Computed values

1. surface reaction CH3OH* → CH3* + OH* on the N termination of ε-phase TaN(10-11): r2SCAN+rVV10//rev-vdW-DF2 (remark: the same calculation in rev-vdW-DF2 missed its lab check) activation energy from the adsorbed reactant 0.97 eV, transition-state energy relative to the gas-phase reactant -0.69 eV
2. the reaction cyclo[CH(SiCl2)CHCHCHCH]* → cyclo[CH(SiCl)CHCHCHCH]* + Cl* on Si-terminated tetragonal MoSi2(112): rev-vdW-DF2 (remark: this method missed its lab check; the surface itself rearranges) activation energy from the adsorbed reactant 0.82 eV